As3AuSn2 in Cc by HSE06+SOC -> intrinsic carrier conc. (T = 300 K) 2.6e+19 cm^-3, intrinsic carrier conc. (T = 600 K) 4.7e+19 cm^-3, intrinsic carrier conc. (T = 900 K) 7.8e+19 cm^-3
germanium monotelluride (GeTe) in Pnma by r2SCAN+SOC (remark: The undoped crystal's own electrons and holes change the coefficient by 10 μV/K or more up to 10¹⁹ per cm³ at 600 K and up to 10²⁰ at 900 K, and the second set's often at heavier doping and lower temperature too. Those values, of which some even have their sign reversed, hang on the gap, and on giving electrons and holes the same relaxation time. r2SCAN usually makes a gap too narrow. HSE06 gives these bands a gap of 0.48 eV) -> intrinsic carrier conc. (T = 300 K) 6.6e+16 cm^-3, intrinsic carrier conc. (T = 600 K) 2.7e+18 cm^-3, intrinsic carrier conc. (T = 900 K) 1.3e+19 cm^-3
AlBiS3 in P21/c by r2SCAN+SOC -> intrinsic carrier conc. (T = 900 K) 3.9e+15 cm^-3
indium(III) arsenide (InAs) by HSE06+SOC -> intrinsic carrier conc. (T = 300 K) 2.2e+15 cm^-3, intrinsic carrier conc. (T = 600 K) 1.6e+17 cm^-3, intrinsic carrier conc. (T = 900 K) 9.1e+17 cm^-3
O3PtSr in Cmcm by r2SCAN+SOC (remark: The undoped crystal's own electrons and holes change the coefficient by 10 μV/K or more up to 10¹⁸ per cm³ at 900 K, and the second set's often at heavier doping and lower temperature too. Those values hang on the gap, and on giving electrons and holes the same relaxation time. r2SCAN usually makes a gap too narrow. HSE06 gives these bands a gap of 2.86 eV) -> intrinsic carrier conc. (T = 900 K) 1.9e+17 cm^-3
Ti2FePtSb2 in I-42d by r2SCAN+SOC (remark: The undoped crystal's own electrons and holes change the coefficient by 10 μV/K or more up to 10¹⁹ per cm³ at 900 K, and the second set's often at heavier doping and lower temperature too. Those values hang on the gap, and on giving electrons and holes the same relaxation time. HSE06 gives these bands a gap of 1.55 eV) -> intrinsic carrier conc. (T = 600 K) 2.1e+16 cm^-3, intrinsic carrier conc. (T = 900 K) 1.5e+18 cm^-3
Sr4Bi2O in P21/m by r2SCAN+SOC (remark: The undoped crystal's own electrons and holes change the coefficient by 10 μV/K or more up to 10¹⁹ per cm³ at 600 K and up to 10²⁰ at 900 K, and the second set's often at heavier doping and lower temperature too. Those values, of which some even have their sign reversed, hang on the gap, and on giving electrons and holes the same relaxation time. r2SCAN usually makes a gap too narrow. HSE06 gives these bands a gap of 0.14 eV) -> intrinsic carrier conc. (T = 300 K) 4.8e+16 cm^-3, intrinsic carrier conc. (T = 600 K) 1.2e+18 cm^-3, intrinsic carrier conc. (T = 900 K) 6e+18 cm^-3
AgBaF5 in P-1 by r2SCAN+SOC (remark: The undoped crystal's own electrons and holes change the coefficient by 10 μV/K or more up to 10¹⁸ per cm³ at 900 K, and the second set's often at heavier doping and lower temperature too. Those values hang on the gap, and on giving electrons and holes the same relaxation time. r2SCAN usually makes a gap too narrow. HSE06 gives these bands a gap of 2.98 eV) -> intrinsic carrier conc. (T = 900 K) 3.6e+17 cm^-3